PBEsol gives BeZnTeS (Pm) (remark: doubtful) a hole conductivity effective mass (directional harmonic mean) of 0.474 m_e.

PBEsol predicts that AgSbSn (Amm2) has a mean atomic volume of 23.6 A^3/atom.

PET-OMAD-S (machine-learned potential) predicts that In₂GaAs₂Bi (Cm) has a Hill-averaged shear modulus G_H of 20.84 GPa, a Young's modulus (Voigt–Reuss–Hill average) of 54.57 GPa, a Poisson's ratio (Voigt–Reuss–Hill average) of 0.309, a longitudinal sound velocity v_l (polycrystalline) of 3.469 km/s, a transverse elastic wave velocity in the polycrystal of 1.824 km/s and a Debye temperature (elastic) of 197.5 K.

r2SCAN predicts that Cd₃Zn₄Te₇ (R3m) has a lowest optical phonon frequency at Γ (imaginary shown as negative) of 18.59 cm-1, an average lattice thermal conductivity at 300 K of 4.524 W/m-K, a κ_L (⊥ c, 300 K) of 4.893 W/m-K, a c-axis component of the lattice thermal conductivity tensor at 300 K of 3.787 W/m-K and a directionally averaged lattice thermal conductivity at 300 K without isotope scattering of 4.620 W/m-K.

HSE06 gives Sr₂PtPd (Fm3̄m) (lattice parameters set to Ca₂PtPd values) a calculated energy gap of 0.00 eV.

PET-OMAD-S+D3(BJ) (machine-learned potential) predicts that MgHgS2 (R-3m) has a mean atomic volume of 22.6 A^3/atom.

PBEsol gives HfNbN₂ (Pmma) a lowest optical phonon frequency at Γ (imaginary shown as negative) of 134.7 cm-1, an e-ph coupling constant of 0.479 and an electron mean free path at 300 K of 4.975 nm.

r2SCAN+rVV10 gives Mg3CdZn2Se6 (P1) an E_form of -1.11 eV per atom.

PBEsol predicts that IrPtCu2Al4 (P3m1) has a C33 of 272.8 GPa, a C44 of 54.67 GPa, a Poisson's ratio (Voigt–Reuss–Hill average) of 0.364, a longitudinal sound velocity v_l (polycrystalline) of 5.026 km/s, a transverse elastic wave velocity in the polycrystal of 2.323 km/s and a Debye temperature (elastic) of 319.7 K.

r2SCAN+D3(BJ) predicts that Hf₂TiS₂Se₄ (P3m1) has an E_form of -1.57 eV per atom.

HSE03 gives Si3CSn2 (Imm2) (-1.5% biaxial strain in the (100) plane) a density of states within about 0.2 eV of the Fermi energy of 0.068 states/eV per atom, a strain energy of 5.594 meV atom⁻¹ and an avg. in-plane stress (+ = tension) of -3.058 GPa.

r2SCAN predicts that ordered CaCuSi₀.₅Ge₀.₅ (P6̄m2) (remark: doubtful: it relaxed to a cell whose proportions differ from the given one's by over 8%) has an E_form of -0.45 eV per atom.